[r²SCAN] Sc2NiSi4 in Ibam: mean density of states in a window of roughly ±0.4 eV centred on EF = 0.403 states/eV per atom
[GAM] HgZn3S4 in R3m: formation energy from the elements = -0.5 eV per atom
[HSE06] Cs4Au2AsP in Amm2, -2.4% uniaxial strain along [100]: calculated minimum vertical band gap = 1.458 eV, hole effective mass (harmonic mean over directions) = 0.961 m₀
[r²SCAN] niobium monotelluride in P6₃/mmc, +2% biaxial strain parallel to (11-20): ε⊥ (normal to the (11-20) plane) = -2.038 %
[HSE06+BSE] magnesium zinc chloride (MgZn₂Cl₆) in C2/m, -0.75% biaxial strain parallel to (001): binding energy Eb of the lowest-energy direct exciton = 1.024 eV, 589 nm refractive index with excitonic contributions included = 1.965
[GGA-PBEsol] MoPt4 in R-3m: compression modulus = 286 GPa
[MACE-MPA-0+D3(BJ) (machine-learned potential)] C₂I₄O₂Pt₂ in C2/c, pressure: 1 GPa: volume per atom = 25 Å³ per atom
[LAK] niobium cobalt nickel silicide (Nb₃CoNi₂Si₃) in P3m1 (remark: doubtful: the average over energy may be far from the value at the Fermi level itself, and can even change the other way): mean density of states in a window of roughly ±0.2 eV centred on EF = 0.411 states/eV per atom